| Crystal | Symmetry | System | Functional | Remark | ¹⁷O A_iso [MHz] | Anisotropic ¹⁷O hyperfine coupling constant b (A∥ = a + 2b) [MHz] | Quadrupolar coupling constant χ of oxygen-17 [MHz] | Atomic spin population (Voronoi partitioning) [electrons] |
|---|---|---|---|---|---|---|---|---|
| HfO2 | #29 | In_Hf, charge 0, spin 1/2, about C1 symmetry, nucleus: O with 1 In at 2.07 Å and 2 Hf at 2.08 to 2.14 Å, 2.91 Å from the atom with the most spin | PBEsol on HSE06 geometries | a lower, rearranged state exists; the electron may be partly the host's own | -3.33 | -6.85 | -3.24 | 0.042 |